Computed values

optB88-vdW//r²SCAN+rVV10 run on a-HfO2 slab with 6.7 surface OH per nm², inhibitor layer of HCOOH (bound by HCOOH + OH* → CHO2* + H2O), 1.19 nm² supercell (remark: r2SCAN+rVV10 missed its lab check on layers' densities and losses; one patch of a glass that a learned potential made) finished: reaction energy per newly adsorbed molecule as the surface density rises from 5 to 5.9 molecules/nm² = -0.11 eV, reaction energy per newly adsorbed molecule as the surface density rises from 5.9 to 6.7 molecules/nm² = 0.17 eV